First-principles data

| Formula | System | Theory | Remark | min. E<sub>f</sub> over sites (charge state +2) [eV] |
|---|---|---|---|---|
| oxygen vacancy (V_O) in amorphous InGaZnO<sub>4</sub> quenched at 270 K/ps | 168-atom sample no. 1, Fermi level at the conduction band minimum, against ½O2 | r2SCAN | a learned potential made the glass; not checked against measurements; corrected for the glass's own relaxation | 2.05 |